Within DFT (PBE), the (110) surface plane of β-GaN (6.4 Å film) is found to have an IP of 5.67 eV. Experiment gives GaN (P63mc) an ionisation energy of 7.5 eV (p-type; sum of electron affinity and band gap). The (0001) surface of beta-Si3N4 (P63/m) (5.9 Å film) was studied in HSE06@PBE, where its IP equals 7.05 eV. Within HSE06@PBE, the (001) surface plane of orthorhombic GaCl₂ (Pnna) (9.5 Å film) is found to have an IP of 7.62 eV. The (010) surface plane of monoclinic ordered Ga₀.₅Al₀.₅Sb (Cm) (11.0 Å film) was studied in DFT (PBE), where its IP equals 4.66 eV.